Computed values

a free-standing (101) film of 5 cation layers cut from tetragonal (P42/nmc) ZrO2 (indexed on a 3.6 × 3.6 × 5.2 Å cell, with 1 NH3 taken up on each face per 45 Å² cell) was studied in r2SCAN on r2SCAN+rVV10 geometries (remark: not checked against measurements; sensitive to the arrangement of H), where its magnitude of the difference between its faces' vacuum levels equals 0.01 eV.

Within HSE06 on r2SCAN geometries, an O atom (bonded to 3 In and 1 Ga; 3.27 Å from the defect) at interstitial H (charge -1; as a hydroxyl; nearest metals Zn at 2.4 Å, In at 2.7 Å, Zn at 2.8 Å, In at 2.9 Å and In at 2.9 Å) in amorphous InGaZnO4 of low density (5.24 g/cm³) (remark: such values missed their lab check; a learned potential made the glass; it may ionize in a larger cell; metals trap two of the electrons, and in HSE06 such forms are almost never as stable as charge +1) is found to have a quadrupole coupling C_Q of ¹⁷O of 2.58 MHz.